Crystal; Symmetry; System; Theory; Remark; Result
YbBi2O4I; #123; I(Bi)×, 32-atom cell; PBEsol; -; electronic density of states near the Fermi level (within about 0.4 eV) 2.249 states/eV per atom
Ca4YSe5; I4/m; (100) surface, 9.2 Å film; SevenNet-0 (machine-learned potential); -; surface formation energy 0.48 J/m2
YNi3; C2/m; Lu substituting for Y (16-fold site), 1 in 9; PBEsol; doubtful: two programs disagree under PBEsol; total spin magnetic moment of the cell 1.799 μ_B
RhIn2; #225; -; optB88-vdW; doubtful: it includes the strain energy of another functional's geometry; ΔEf -0.24 eV per atom
lithium niobite (LiNbO2); -; Se(O), 25% Se; HSE06; -; "theoretical largest eigenvalue gap in the neighborhood of the Fermi level 1.419 eV; theoretical energy gap between occupied and unoccupied states 1.419 eV"
Fe3Co3Ni4; #156; Cu(Ni) (next to 3 Fe and 9 Ni), 25% Cu; WC; -; "electronic density of states near the Fermi level (within about 0.4 eV) 1.093 states/eV per atom; spin polarisation in the vicinity of the Fermi level -36.06 %; total spin magnetic moment of the cell 13.6 μ_B; highest spin magnetic moment among all atomic sites 2.264 μ_B"
Zr5Se8; #166; -; r2SCAN; -; "mass density 5.801 g/cm³; mean nearest-neighbour (NN) spacing 2.687 Å; lattice parameter along the a axis 7.560 Å; unit cell dimension c 18.87 Å; average distance d_avg from Se to the 3 nearest atoms 2.703 Å"
Sn3S5Se; -; Bi(S) (site 2 of 2) in a sheet, 1 in 20; PBEsol; -; "total spin magnetic moment of the cell 1 μ_B; highest spin magnetic moment among all atomic sites 0.226 μ_B"
AuCuIn2Te4; #121; Tl(In), 1 in 8; r2SCAN+D4; -; theoretical energy gap between occupied and unoccupied states 0.000 eV
(010)-oriented Rh2CuAl8 surface; #12; 6.8 Å film; HISS; doubtful: it includes the strain energy of another functional's geometry; surface formation energy 1.26 J/m2
Dy2IrRu3Si4; C222; -; PET-OMat-S (machine-learned potential); -; ΔEf -0.96 eV per atom
HfZrSnSe6; #146; -; HSE06+D3; -; theoretical minimum vertical band gap 1.372 eV